reaction Ru(EtCp)2* → Ru(EtCp)* + (EtCp)* on Ru(10-15) precovered with 5.9 O per nm², periodic surface cell of 1.69 square nanometres by optB88-vdW//rev-vdW-DF2 (remark: the same calculation in rev-vdW-DF2 missed its lab check on clean surfaces' barriers; the layer rearranges into a higher form than its reference, and a lower one may exist; the search may have missed a lower arrangement of the layer) → TS energy vs. gas-phase reactant -1.86 eV, coverage-induced shift of the transition-state energy from its clean-surface value, both relative to the gas phase 1.00 eV